tetragonal Hf3Si2 [P4/mbm], Ni substituting for Hf (Ni_Hf) (4-fold site), 1 in 18 | AM05 (remark: doubtful: it includes the strain energy of another functional's geometry) | substitution energy E_sub: 1.41 eV
monoclinic Cd7S3SeTe3 [Cm] | HSE | calculated widest DOS gap near the Fermi level EF: 0.762 eV | calculated occupied-unoccupied gap: 0.762 eV